Computed values

[r²SCAN] YScIn₂N₄ [#119], lattice parameters set to YScGa₂N₄ values: electron effective mass = 0.56 electron masses
[r2SCAN+D3(BJ)] ordered TiS₁.₅Te₀.₂₅Se₀.₂₅ [#1] (remark: doubtful): electron effective mass = 2.35 electron masses
[GGA-PBEsol] ordered Mg₀.₅Zn₀.₅SiO₃ [#156], lattice parameters set to CdZnSi₂O₆ values: electron effective mass = 0.28 electron masses
[GGA-PBEsol] Li₂CdSTe [#156], (0001) biaxial strain, ε = +1.5%: electron effective mass = 0.16 electron masses